Relaxed structures from a DFT study of a C vacancy near the interface of SiO2 on 4H-SiC(1-100)

They can include metastable forms and reference structures, such as a clean host or a free molecule. Learned potentials proposed many of the starting structures, and made any amorphous part.

A periodic cell (C159H8O138Si224, charge +2), relaxed in HSE06:
529
Lattice="12.3112 10.0772 0 -12.3112 10.0772 0 -0.1149 0.7693 25.09" pbc="T T T"
Si -4.683 5.165 0.196
Si 4.531 5.277 0.178
C -4.541 7.07 0.216
C 7.774 7.075 0.204
C -7.698 7.19 0.169
C 4.612 7.191 0.168
H -9.267 10.024 0.187
H 3.039 10.026 0.192
Si -4.678 15.247 0.192
Si 4.531 15.355 0.185
Si 1.484 5.292 0.326
C 1.495 7.182 0.257
Si 1.484 15.369 0.327
C 1.496 17.259 0.251
Si -1.559 5.143 0.369
C -1.564 7.035 0.387
Si -1.557 15.221 0.364
C -1.562 17.113 0.377
Si 3.032 2.784 1.123
C -3.155 4.54 1.145
Si -9.248 7.758 1.139
Si -6.139 7.768 1.067
Si 3.063 7.759 1.141
Si 6.173 7.77 1.06
Si -6.207 12.767 1.148
Si 3.031 12.861 1.132
C -3.154 14.617 1.143
C -6.23 14.653 1.058
C 6.079 14.652 1.065
Si -0.011 2.646 1.17
Si -3.121 2.695 1.241
C -0.005 4.533 1.19
C 3.04 4.676 1.193
Si -3.091 7.754 1.217
Si -0.026 7.758 1.198
Si 9.222 7.756 1.207
C -9.261 9.627 1.212
C -3.113 9.649 1.204
C -0.071 9.636 1.217
C 3.048 9.627 1.216
C -6.136 9.652 1.179
C 6.173 9.653 1.176
C 9.199 9.652 1.196
Si -0.012 12.725 1.176
Si -3.12 12.772 1.243
Si 6.1 12.768 1.152
C -0.006 14.61 1.189
C 3.039 14.753 1.198
Si -0.024 17.834 1.193
C -0.07 19.713 1.208
C 1.536 2.085 2.038
Si -10.806 10.268 2.049
Si -7.712 10.277 2.03
Si 4.599 10.279 2.031
C -7.756 12.177 2.01
C 1.534 12.161 2.046
C 4.554 12.177 2.016
C -1.562 2.078 2.084
Si -4.641 10.264 2.104
Si -1.583 10.26 2.112
Si 1.504 10.269 2.055
Si 7.671 10.265 2.099
Si 10.73 10.261 2.105
C -4.672 12.16 2.082
C -1.563 12.154 2.09
C 7.638 12.161 2.08
Si -6.198 5.214 2.881
Si -3.128 5.208 2.925
Si 6.118 5.214 2.875
C -6.156 7.113 2.868
C 3.058 7.135 2.933
C 6.156 7.114 2.861
Si -3.124 15.286 2.922
C 3.059 17.212 2.93
Si -0.024 5.197 2.956
Si 3.052 5.247 2.952
C -3.097 7.104 2.971
C -0.021 7.097 2.961
Si -0.024 15.275 2.956
Si 3.049 15.326 2.956
C -3.096 17.182 2.958
C -0.019 17.175 2.954
Si -1.565 2.7 3.839
Si 1.519 2.702 3.816
C -4.664 4.591 3.811
C -1.579 4.588 3.827
C 1.517 4.593 3.85
C 4.592 4.596 3.809
Si -7.703 7.749 3.788
Si -4.643 7.732 3.822
Si -1.557 7.728 3.849
Si 1.517 7.744 3.829
Si 4.611 7.75 3.782
Si 7.672 7.732 3.813
C -10.806 9.632 3.83
C -7.711 9.637 3.814
C 1.504 9.63 3.838
C 4.599 9.637 3.816
Si -7.735 12.782 3.797
Si -4.655 12.78 3.835
Si -1.565 12.778 3.845
Si 1.517 12.781 3.823
Si 4.573 12.785 3.802
Si 7.655 12.781 3.834
C -4.661 14.668 3.808
C -1.579 14.664 3.826
C 4.588 14.674 3.814
Si -1.557 17.805 3.841
Si 1.518 17.82 3.829
C -4.638 9.62 3.863
C -1.57 9.616 3.873
C 7.674 9.62 3.855
C 10.742 9.617 3.863
C 1.515 14.669 3.852
Si -0.026 0.18 4.723
C -0.024 2.079 4.714
Si -9.259 10.256 4.699
Si -6.184 10.26 4.712
Si -3.105 10.256 4.743
Si -0.028 10.258 4.729
Si 3.052 10.26 4.7
Si 6.13 10.262 4.707
Si 9.209 10.255 4.735
C -9.262 12.153 4.702
C -6.196 12.154 4.695
C -3.107 12.152 4.729
C -0.026 12.153 4.724
C 3.046 12.153 4.709
C 6.115 12.154 4.696
C 9.204 12.153 4.722
Si -4.654 5.222 5.587
Si -1.576 5.219 5.598
Si 1.51 5.219 5.614
Si 4.598 5.221 5.577
C -7.712 7.119 5.58
C -4.64 7.114 5.605
C -1.559 7.109 5.634
C 1.514 7.115 5.624
C 4.605 7.118 5.577
C 7.675 7.113 5.592
Si -4.645 15.298 5.584
Si -1.57 15.297 5.599
Si 1.506 15.299 5.62
Si 4.587 15.3 5.585
C -1.56 17.187 5.616
C 1.514 17.193 5.615
Si -0.035 2.7 6.479
C -3.108 4.591 6.484
C -0.041 4.593 6.502
C 3.059 4.59 6.492
Si -6.179 7.741 6.475
Si -3.104 7.741 6.501
Si -0.027 7.739 6.507
Si 3.069 7.741 6.465
Si 6.144 7.743 6.464
C -9.263 9.627 6.483
C -6.179 9.628 6.487
C -3.097 9.626 6.518
C -0.03 9.62 6.515
C 3.048 9.624 6.489
C 6.135 9.628 6.481
C 9.217 9.627 6.506
Si -9.264 12.774 6.464
Si -6.184 12.775 6.456
Si -3.101 12.778 6.495
Si -0.035 12.777 6.49
Si 3.043 12.777 6.474
Si 6.125 12.779 6.456
Si 9.208 12.778 6.488
C -6.186 14.664 6.465
C -3.103 14.666 6.487
C -0.041 14.665 6.506
C 3.051 14.666 6.502
C 6.119 14.665 6.468
Si -3.097 17.816 6.489
Si -0.028 17.814 6.504
Si 3.059 17.814 6.484
C -0.028 19.704 6.501
Si 4.596 10.26 7.345
C -7.721 12.15 7.326
C 4.589 12.15 7.328
C -1.56 2.085 7.394
C 1.499 2.08 7.356
Si -10.803 10.255 7.373
Si -7.723 10.254 7.353
Si -4.643 10.261 7.373
Si -1.563 10.262 7.402
Si 1.506 10.252 7.373
Si 7.675 10.261 7.364
Si 10.754 10.261 7.392
C 1.496 12.141 7.372
C -4.647 12.152 7.358
C -1.56 12.156 7.409
C 7.663 12.153 7.351
C -6.171 7.113 8.248
C 6.156 7.111 8.236
Si -6.176 15.296 8.223
Si 6.115 15.298 8.23
Si -3.115 5.223 8.254
Si -0.061 5.21 8.272
Si 3.075 5.209 8.26
C -3.095 7.117 8.289
C -0.029 7.104 8.34
C 3.075 7.106 8.274
Si -3.095 15.299 8.261
Si -0.05 15.296 8.284
Si 3.049 15.293 8.283
C -3.093 17.192 8.268
C -0.036 17.19 8.292
C 3.059 17.189 8.275
Si 1.489 2.68 9.116
C -4.661 4.592 9.093
C 1.495 4.599 9.134
Si -7.695 7.728 9.144
Si 1.54 7.743 9.074
Si 4.65 7.737 9.117
Si 7.688 7.746 9.142
C -7.719 9.614 9.124
C 4.6 9.611 9.115
C 7.683 9.63 9.138
Si -7.713 12.773 9.07
Si -4.648 12.782 9.119
Si 1.483 12.764 9.133
Si 4.594 12.78 9.074
Si 7.66 12.781 9.112
C -4.651 14.668 9.096
Si -1.566 2.704 9.174
C -1.592 4.604 9.202
C 4.614 4.59 9.161
Si -4.647 7.747 9.15
Si -1.589 7.754 9.204
C -10.81 9.629 9.157
C -4.635 9.63 9.15
C -1.56 9.626 9.194
C 1.501 9.59 9.188
C 10.759 9.637 9.175
Si -1.559 12.779 9.193
C -1.581 14.671 9.22
C 1.484 14.653 9.156
C 4.604 14.667 9.169
Si -1.575 17.822 9.184
Si 1.512 17.815 9.154
C -9.258 12.126 9.906
C 3.052 12.113 9.91
Si -9.253 10.221 10.008
Si 3.071 10.231 9.99
Si -6.19 10.263 9.992
Si -3.109 10.275 10.049
Si 6.136 10.264 9.981
Si 9.218 10.272 10.036
C -6.204 12.146 9.957
C 6.108 12.142 9.952
C -3.118 12.152 10.026
C 9.193 12.156 10.012
C -0.015 2.105 10.1
Si -0.038 10.231 10.104
C -0.013 12.137 10.127
Si -0.022 20.343 10.082
Si -4.68 5.224 10.836
O 1.701 7.044 10.818
Si -4.654 15.309 10.837
Si 1.507 5.163 10.876
C -7.655 7.112 10.933
C -4.654 7.128 10.936
C 4.695 7.104 10.904
C 7.693 7.131 10.927
Si 1.477 15.306 10.918
C 1.516 17.2 10.934
Si -1.631 5.24 10.991
Si 4.673 5.209 10.959
C -1.629 7.135 11.031
Si -1.592 15.33 11.022
Si 4.639 15.292 10.976
C -1.597 17.226 10.994
Si -9.277 12.771 11.598
Si 3.031 12.767 11.607
C 3.031 4.616 11.724
Si 3.215 7.725 11.737
C 6.138 9.674 11.747
Si 6.064 12.746 11.702
Si -6.246 12.757 11.704
C 3.028 14.652 11.738
C -3.205 4.557 11.775
Si -6.159 7.81 11.838
Si 6.21 7.809 11.825
C 3.05 9.545 11.76
C -9.244 9.576 11.798
C -6.187 9.686 11.762
C -3.108 9.696 11.841
C 9.221 9.703 11.826
Si -3.108 12.763 11.793
Si 9.199 12.758 11.78
C -6.103 14.629 11.845
C -3.191 14.64 11.787
C 6.198 14.618 11.848
Si -0.029 17.838 11.813
Si 3.102 17.772 11.778
Si -0.013 2.754 11.905
C -0.04 4.707 11.879
Si -3.208 7.829 11.883
C -0.025 9.551 11.935
Si -0.012 12.82 11.931
C -0.048 14.714 11.931
Si -3.128 17.901 11.87
C -0.017 19.71 11.882
Si -0.291 7.724 12.125
C 1.608 2.079 12.643
Si 4.597 10.266 12.639
C 4.507 12.148 12.58
C -7.807 12.196 12.59
C -4.715 12.205 12.633
C 7.599 12.198 12.627
C -1.574 2.109 12.7
Si -10.746 10.235 12.695
Si 1.57 10.199 12.71
Si -7.732 10.294 12.654
Si -4.686 10.342 12.671
Si 7.65 10.335 12.661
C 1.612 12.104 12.654
C -1.579 12.153 12.72
Si -1.592 10.294 12.818
Si 10.761 10.3 12.778
O -3.622 4.947 13.123
O -3.623 15.024 13.135
O 3.189 6.966 13.158
O 3.278 16.991 13.225
O -0.071 17.173 13.309
Si 2.954 5.362 13.421
O 6.386 7.507 13.45
Si 2.984 15.402 13.442
Si 0.049 5.655 13.514
O -5.931 7.522 13.464
O -3.352 7.575 13.514
Si -5.161 14.528 13.515
Si 7.146 14.524 13.509
O -3.344 17.65 13.495
Si 0.079 15.579 13.62
H -1.645 2.486 13.729
H -1.64 12.541 13.746
O 2.097 2.606 13.907
O 2.122 12.569 13.934
O -5.005 12.917 13.867
O 7.315 12.914 13.862
H 4.605 9.788 14.033
O 1.51 5.414 14.128
H -7.685 9.858 14.062
Si 3.761 12.84 14.122
Si -8.568 12.895 14.12
O -4.707 9.742 14.184
O 1.761 9.677 14.221
O 7.599 9.731 14.172
O -10.582 9.762 14.23
O 1.562 15.309 14.184
O 3.947 4.455 14.312
Si 7.661 8.107 14.332
O 10.798 9.832 14.339
O 3.998 14.463 14.303
Si -4.671 8.118 14.351
O -1.503 9.782 14.368
O -5.694 5.132 14.83
O -0.939 5.371 14.758
O -5.72 15.201 14.83
O -0.921 15.161 14.81
O -8.135 12.213 15.482
O 4.208 12.157 15.484
O 2.816 7.73 15.745
Si 1.782 8.985 15.684
O 2.781 17.857 15.745
Si 1.757 19.121 15.68
O 7.67 7.84 15.919
O -4.649 7.857 15.937
O 0.24 8.5 15.91
Si -1.115 9.412 15.914
Si -1.138 19.549 15.882
O 0.225 18.669 15.969
O -1.236 3.228 16.33
Si -0.949 4.823 16.317
O -7.241 6.433 16.436
Si -0.951 14.762 16.381
Si -6.185 15.251 16.377
Si 6.104 15.261 16.363
O 5.103 6.428 16.476
O -1.268 13.175 16.46
O -2.345 8.699 16.637
O 9.953 8.748 16.619
O 11.493 10.816 16.692
Si -8.325 7.556 16.825
O -10.024 10.137 16.76
O 2.284 10.084 16.763
O -0.735 10.705 16.766
Si 4.008 7.535 16.852
Si 4.216 12.924 16.916
Si -8.111 12.954 16.927
O 5.499 13.879 16.942
O -6.809 13.881 16.96
O 2.976 3.918 17.093
O 0.489 5.037 17.065
O -2.169 5.516 17.09
O 4.632 9.039 17.089
O -7.684 9.055 17.072
O 2.974 13.938 17.091
O 0.48 15.008 17.13
O -2.145 15.538 17.116
O -4.868 5.302 17.201
Si 8.508 8.379 17.243
O -4.832 15.344 17.191
Si -3.807 8.381 17.263
Si -0.62 2.146 17.381
Si -0.584 12.116 17.474
O 0.926 2.524 17.646
Si -8.709 10.175 17.721
Si 3.602 10.157 17.729
O 0.96 12.51 17.719
Si 1.538 4.014 17.805
Si 1.557 14.011 17.844
O -8.129 11.678 17.922
O 4.191 11.654 17.923
Si -3.517 5.558 17.997
O 7.756 9.646 17.968
O -4.532 9.665 17.978
Si -3.493 15.62 18.003
O 3.262 7.125 18.228
O 3.269 17.212 18.215
O -3.653 7.16 18.346
O -3.633 17.228 18.32
O -1.289 2.22 18.843
O -1.259 12.194 18.925
O -3.455 4.382 19.12
O -3.444 14.458 19.144
O -9.094 9.62 19.19
O 3.203 9.611 19.197
O 1.793 4.409 19.345
O 1.833 14.421 19.376
Si -4.303 10.227 19.522
Si 7.997 10.219 19.504
Si -8.966 8.041 19.559
Si 3.335 8.033 19.574
O 9.565 9.795 19.628
O -2.735 9.806 19.652
O -4.43 11.885 19.795
O 7.871 11.88 19.774
O -7.494 7.785 20.157
O 4.809 7.783 20.167
Si -3.758 13.349 20.317
Si 8.543 13.347 20.295
O -0.62 8.191 20.366
O -0.613 18.262 20.353
Si -1.034 2.201 20.451
O 2.073 7.64 20.468
O -5.31 9.334 20.479
O 6.995 9.334 20.476
Si -1.026 12.255 20.529
O 2.083 17.726 20.457
Si -1.64 19.478 20.735
Si -1.647 9.398 20.771
O 0.198 3.113 20.944
Si 1.199 4.375 20.851
Si 1.217 14.434 20.871
O -2.403 2.82 21.038
O 11.532 10.761 20.964
O 0.203 13.182 20.996
O 0.411 15.837 21.045
O 0.385 5.767 21.06
Si 0.606 7.372 21.08
Si -6.205 8.082 21.079
Si 6.104 8.083 21.081
O -0.789 10.745 21.069
O -2.4 12.9 21.076
Si 0.618 17.446 21.066
O -5.376 6.696 21.256
O 6.933 6.697 21.252
O -4.523 14.283 21.437
O 7.787 14.279 21.425
O 2.417 4.167 21.937
O -2.632 8.986 21.974
O 9.708 9.004 21.963
O 2.434 14.231 21.954
Si -4.512 5.659 22.169
Si -4.507 15.746 22.167
O -3.074 6.435 22.368
O -3.071 16.53 22.354
O -6.825 8.356 22.539
O 5.489 8.358 22.542
O 0.625 7.911 22.589
O 0.634 17.98 22.578
Si -2.936 7.895 23.09
O -9.373 8.978 23.143
O 2.937 8.975 23.142
Si -2.923 17.989 23.077
Si 2.734 4.515 23.489
Si 2.741 14.587 23.502
Si -7.835 8.935 23.63
Si 4.474 8.937 23.63
O -4.995 5.471 23.722
Si 1.408 8.798 23.665
O -11.549 10.302 23.7
O 0.77 10.307 23.714
O -4.988 15.557 23.719
Si 1.407 18.871 23.657
O 4.084 5.423 23.761
O -7.34 10.496 23.764
O 4.966 10.499 23.764
O 4.09 15.496 23.771
O 1.453 5.425 23.919
O -4.305 8.241 23.938
O 8.016 8.251 23.927
O -1.815 10.943 23.922
O -4.658 10.974 23.887
O 7.648 10.981 23.883
O 10.494 10.95 23.913
O 1.458 15.497 23.923
H -1.622 5.498 24.049
H -1.623 15.574 24.044
O -1.663 8.115 24.074
O -1.653 18.197 24.067
Si -0.328 1.037 24.579
O 2.855 3.271 24.568
Si -0.327 11.114 24.589
Si -6.133 11.193 24.574
Si 6.174 11.197 24.572
Si -3.237 11.281 24.626
Si 9.072 11.286 24.619
O 2.857 13.342 24.58
O -0.091 2.652 24.785
O -0.092 12.729 24.792
O -6.344 12.8 24.765
O 5.961 12.803 24.767
O -3.225 12.901 24.837
O 9.083 12.905 24.833
